First-principles data

Task: estimate the rev-vdW-DF2 result for the band of the bend of OH bonded to Si (one mode per cell) at the reacting site after the step O-H* + HfCp(NMe2)3 → O-Hf(NMe2)3* + CpH on α-cristobalite SiO<sub>2</sub>(101) surface with 4.9 single silanol groups per nm² (1.6 nm² per periodic cell) (remark: not checked against measurements; the product may have lower forms).
Answer: infrared intensity (per cell, field normal to the surface) 19 km/mol